Calculated properties

Within DFT (PBEsol), Fe₅Si (11-20) (space group P-3m1) (7.9 Å slab) is found to have a density of states within about 0.2 eV of the Fermi energy of 0.883 states/eV per atom, a spin polarization ratio near the Fermi energy of -19.06 % and a maximum site-projected spin moment of 2.483 μB.